First-principles data

crystal	case	functional	remark	result
Cu at the Rh(111)/β-Si₃N₄(0001) coincidence interface	one solute atom per 1.56 nm², matched at 25:3 surface cells, rotated by 30°, Si3N4 strained by 2% and 2%	r2SCAN	not checked against measurements; an idealized interface, with no sites tried inside the Si3N4; the host has moments that may be an artifact; the fracture surfaces are metastable; includes a transfer of charge that parted faces wouldn't have	solute free-surface segregation energy, Si₃N₄ fracture surface vs bulk Rh substitutional site (negative if favourable) 0.20 eV
niobium impurity at the CSL Σ5 (310)[001] symmetric tilt boundary in fcc rhodium	one solute atom per 0.91 nm²	r2SCAN	not checked against measurements	E(solute at its most stable site on either fracture surface) − E(solute on a substitutional site in bulk Rh) -0.37 eV
Ru at the coincidence interface between Rh(111) and bcc Ta(110)	one solute atom per 0.75 nm², matched at 6:5 surface cells, rotated by 19.5°, Ta strained by -0.4% and -2.4%	r2SCAN	not checked against measurements; an idealized interface, with no sites tried inside the Ta; the host has moments that may be an artifact; the conductor would break within itself first	free-surface segregation energy E_seg (substitutional site in bulk Rh → Ta fracture surface, negative if bound) -0.27 eV
Al-decorated coherent Rh(111)/Ru(0001) interface	one solute atom per 0.75 nm², matched at 1:1 surface cells, rotated by 0°, Ru strained by -0.6% and -0.6%	r2SCAN	not checked against measurements; an idealized interface, with no sites tried inside the Ru; the host has moments that may be an artifact; the conductor would break within itself first	free-surface segregation energy E_seg (substitutional site in bulk Rh → Ru fracture surface, negative if bound) 1.34 eV